{"formula": "Au8Al2Sn", "sg": "C2/m", "xc": "r2SCAN", "n(Au 5d) per atom summed over filled states": 9.7, "gold 5d band centre (filled states only, Fermi level at zero) [eV]": -5.06, "n(Al 3p) per atom summed over filled states": 2.5, "aluminum 3p band centre (filled states only, Fermi level at zero) [eV]": -4.70, "n(Sn 5s) per atom summed over filled states": 1.7, "tin 5s band centre (filled states only, Fermi level at zero) [eV]": -7.27}